[LDA] AlCu₂W (P4mm): cell volume per atom = 13 A^3/atom
[BLYP] SnCuPdSc (F4̄3m): cell volume per atom = 18 A^3/atom
[MACE-MPA-0 (machine-learned potential)] GaCuNiLa (R3m): cell volume per atom = 19 A^3/atom
[GGA-PBEsol] kesterite-type ZnCu₂GeTe₄: cell volume per atom = 27 A^3/atom
[r²SCAN] Ta3Nb3CN2 (P3m1): cell volume per atom = 14 A^3/atom
[HSE06] WVZr (Imma): cell volume per atom = 17 A^3/atom
[GGA-PBEsol] AgBiSrSe₃ (Cmcm): cell volume per atom = 25 A^3/atom
[SevenNet-l3i5 (machine-learned potential)] AuRbKBr₃I (Pm): cell volume per atom = 42 A^3/atom
[MS-PBEl] eta-Ti₃N₂: cell volume per atom = 11 A^3/atom
[GGA-PBEsol] InCuSiTe₄ (I4̄): cell volume per atom = 30 A^3/atom
[GGA-PBEsol] Ir₂ZrCa (P4/mmm), -1.5% biaxial strain parallel to (001): cell volume per atom = 18 A^3/atom
[PET-OMat-S (machine-learned potential)] PdNb₅ (Cmmm), +1% biaxial strain parallel to (010): cell volume per atom = 18 A^3/atom